InGaO3 (Cmc21, orthorhombic) by LAK -> hole mass (harmonic mean over directions) 1.666 m_e
ZrW2S8 (P-3m1, trigonal) by rev-vdW-DF2 -> hole mass (harmonic mean over directions) 0.731 m_e
C10H22MgN4O16P4 (P-1, triclinic), at 4 GPa by HSE06+D3(BJ) (remark: doubtful) -> hole mass (harmonic mean over directions) 3.895 m_e
Mg2ZrPbO6 (R3, rhombohedral) by GGA-PBEsol (remark: doubtful) -> hole mass (harmonic mean over directions) 2.107 m_e
LiAgPb2Cl6 (R3, rhombohedral) by r2SCAN meta-GGA (remark: doubtful) -> hole mass (harmonic mean over directions) 6.283 m_e
InScZnO4 (R3m, rhombohedral), ε_biax = -1% in the (0001) plane by r2SCAN meta-GGA -> hole mass (harmonic mean over directions) 1.745 m_e, energy relative to the unstrained cell 2.889 meV/atom, mean in-plane stress, positive in tension -3.524 GPa
Rb2SiAsP (Ima2, orthorhombic) by GGA-PBEsol -> hole mass (harmonic mean over directions) 0.760 m_e
Sr2BaAsPO8 (R3m, rhombohedral) by mBJ (remark: doubtful) -> hole mass (harmonic mean over directions) 3.561 m_e